Computed values

r2SCAN+rVV10 gives rhombohedral MnP2S6 (R3, no. 146) a modulus of rigidity (G) of 17.1 GPa, a Young modulus of 42.3 GPa, a Poisson's ratio (μ) of 0.23, a mass per unit volume of 2.73 g/cm³, a modulus of hydrostatic compression of 22.0 GPa and a universal anisotropy factor AU of 5.0.
r2SCAN+rVV10 gives monoclinic GeSiS3 (P2_1/c, no. 14) a modulus of rigidity (G) of 13.7 GPa, a Young modulus of 33.7 GPa, a Poisson's ratio (μ) of 0.23, a mass per unit volume of 2.82 g/cm³, a modulus of hydrostatic compression of 17.9 GPa and a universal anisotropy factor AU of 3.3.
r2SCAN+rVV10 predicts that orthorhombic CuAsTe2 (Pnma, no. 62) has a modulus of rigidity (G) of 18.2 GPa, a Young modulus of 47.3 GPa, a Poisson's ratio (μ) of 0.30, a mass per unit volume of 6.14 g/cm³, a modulus of hydrostatic compression of 38.5 GPa and a universal anisotropy factor AU of 0.60.
DFT-r2SCAN predicts that ScRh2Ge (I4/mmm) has a modulus of rigidity (G) of 76.8 GPa, a Young modulus of 202 GPa, a Poisson's ratio (μ) of 0.32, a mass per unit volume of 9.03 g/cm³, a modulus of hydrostatic compression of 185 GPa and a universal anisotropy factor AU of 0.69.
DFT-r2SCAN gives tetragonal Ag2ZrHf3 (P4mm, no. 99) a modulus of rigidity (G) of 53.3 GPa, a Young modulus of 139 GPa, a Poisson's ratio (μ) of 0.30, a mass per unit volume of 11.3 g/cm³, a modulus of hydrostatic compression of 117 GPa and a universal anisotropy factor AU of 0.73.
DFT-r2SCAN predicts that tetragonal AgNi2Sc2 (P4/mbm, no. 127) has a modulus of rigidity (G) of 39.2 GPa, a Young modulus of 105 GPa, a Poisson's ratio (μ) of 0.34, a mass per unit volume of 6.45 g/cm³, a modulus of hydrostatic compression of 108 GPa and a universal anisotropy factor AU of 0.16.
r2SCAN+rVV10 predicts that vacancy-ordered double perovskite TiCs2Cl6 has a modulus of rigidity (G) of 8.3 GPa, a Young modulus of 21.3 GPa, a Poisson's ratio (μ) of 0.28, a mass per unit volume of 3.34 g/cm³, a modulus of hydrostatic compression of 16.0 GPa and a universal anisotropy factor AU of 0.45. As measured, TiCs2Cl6 (Fm-3m) has a density of 3.28 g/cm³ (298 K).
DFT-r2SCAN gives monoclinic Zn2La3Si4 (C2/m, no. 12) a modulus of rigidity (G) of 65.9 GPa, a Young modulus of 158 GPa, a Poisson's ratio (μ) of 0.20, a mass per unit volume of 5.53 g/cm³, a modulus of hydrostatic compression of 85.2 GPa and a universal anisotropy factor AU of 0.17.
DFT-r2SCAN gives orthorhombic AlGa2Ru3 (Cmmm, no. 65) a modulus of rigidity (G) of 110 GPa, a Young modulus of 283 GPa, a Poisson's ratio (μ) of 0.29, a mass per unit volume of 9.70 g/cm³, a modulus of hydrostatic compression of 226 GPa and a universal anisotropy factor AU of 0.25.
DFT-r2SCAN gives Y2IrAg (Fm-3m) a modulus of rigidity (G) of 34.2 GPa, a Young modulus of 92.6 GPa, a Poisson's ratio (μ) of 0.35, a mass per unit volume of 9.23 g/cm³, a modulus of hydrostatic compression of 105 GPa and a universal anisotropy factor AU of 0.00.
DFT-r2SCAN predicts that tetragonal CuRu4Ti5 (P4/mmm, no. 123) has a modulus of rigidity (G) of 96.5 GPa, a Young modulus of 250 GPa, a Poisson's ratio (μ) of 0.30, a mass per unit volume of 8.16 g/cm³, a modulus of hydrostatic compression of 205 GPa and a universal anisotropy factor AU of 0.15.
DFT-r2SCAN gives monoclinic Bi2InPt2 (P2_1/m, no. 11) a modulus of rigidity (G) of 16.4 GPa, a Young modulus of 45.7 GPa, a Poisson's ratio (μ) of 0.39, a mass per unit volume of 12.2 g/cm³, a modulus of hydrostatic compression of 67.6 GPa and a universal anisotropy factor AU of 2.7.
r2SCAN+U gives monoclinic RbNa2Mn3P4O14Cl (C2/c, no. 15) a modulus of rigidity (G) of 35.2 GPa, a Young modulus of 88.8 GPa, a Poisson's ratio (μ) of 0.26, a mass per unit volume of 3.37 g/cm³, a modulus of hydrostatic compression of 59.0 GPa and a universal anisotropy factor AU of 0.44.
r2SCAN+rVV10 gives Ruddlesden-Popper CdCs2Cl4 a modulus of rigidity (G) of 7.8 GPa, a Young modulus of 21.1 GPa, a Poisson's ratio (μ) of 0.35, a mass per unit volume of 3.74 g/cm³, a modulus of hydrostatic compression of 23.6 GPa and a universal anisotropy factor AU of 3.4.
DFT-r2SCAN gives Mg2Ni2Ga (C2/c) a modulus of rigidity (G) of 41.4 GPa, a Young modulus of 108 GPa, a Poisson's ratio (μ) of 0.30, a mass per unit volume of 5.19 g/cm³, a modulus of hydrostatic compression of 87.4 GPa and a universal anisotropy factor AU of 0.41.
DFT-r2SCAN gives tetragonal W2CuYBa4O12 (P4/mmm, no. 123) a modulus of rigidity (G) of 62.0 GPa, a Young modulus of 161 GPa, a Poisson's ratio (μ) of 0.29, a mass per unit volume of 7.25 g/cm³, a modulus of hydrostatic compression of 130 GPa and a universal anisotropy factor AU of 0.01.
DFT-r2SCAN predicts that orthorhombic In2Au2Mg (Pmmn, no. 59) has a modulus of rigidity (G) of 27.6 GPa, a Young modulus of 74.4 GPa, a Poisson's ratio (μ) of 0.35, a mass per unit volume of 10.1 g/cm³, a modulus of hydrostatic compression of 80.5 GPa and a universal anisotropy factor AU of 0.57.
DFT-r2SCAN predicts that tetragonal Pt5Pd2Co (I4/mmm, no. 139) has a modulus of rigidity (G) of 80.2 GPa, a Young modulus of 216 GPa, a Poisson's ratio (μ) of 0.35, a mass per unit volume of 17.5 g/cm³, a modulus of hydrostatic compression of 233 GPa and a universal anisotropy factor AU of 0.39.
r2SCAN+rVV10 predicts that triclinic CuH2C10O4F12 (P-1, no. 2) has a modulus of rigidity (G) of 5.9 GPa, a Young modulus of 15.4 GPa, a Poisson's ratio (μ) of 0.31, a mass per unit volume of 2.45 g/cm³, a modulus of hydrostatic compression of 12.1 GPa and a universal anisotropy factor AU of 8.5.
DFT-r2SCAN gives hexagonal In3Pd2IrMg3 (P-62m, no. 189) a modulus of rigidity (G) of 31.7 GPa, a Young modulus of 85.3 GPa, a Poisson's ratio (μ) of 0.35, a mass per unit volume of 8.21 g/cm³, a modulus of hydrostatic compression of 84.0 GPa and a universal anisotropy factor AU of 0.98.
r2SCAN+rVV10 predicts that C6H12CaN4O9S2 (P-1) has a modulus of rigidity (G) of 12.1 GPa, a Young modulus of 32.1 GPa, a Poisson's ratio (μ) of 0.33, a mass per unit volume of 1.97 g/cm³, a modulus of hydrostatic compression of 28.0 GPa and a universal anisotropy factor AU of 2.5.
DFT-r2SCAN predicts that Sc8CuIn3 (P63mc) has a modulus of rigidity (G) of 42.2 GPa, a Young modulus of 106 GPa, a Poisson's ratio (μ) of 0.25, a mass per unit volume of 4.78 g/cm³, a modulus of hydrostatic compression of 71.7 GPa and a universal anisotropy factor AU of 0.09.
DFT-r2SCAN gives hexagonal PdBaO3 (P6_3cm, no. 185) a modulus of rigidity (G) of 38.2 GPa, a Young modulus of 98.2 GPa, a Poisson's ratio (μ) of 0.29, a mass per unit volume of 6.44 g/cm³, a modulus of hydrostatic compression of 75.2 GPa and a universal anisotropy factor AU of 0.76.
r2SCAN+rVV10 gives monoclinic YLaCa2Se4 (P2/m, no. 10) a modulus of rigidity (G) of 39.6 GPa, a Young modulus of 99.1 GPa, a Poisson's ratio (μ) of 0.25, a mass per unit volume of 5.04 g/cm³, a modulus of hydrostatic compression of 65.9 GPa and a universal anisotropy factor AU of 1.3.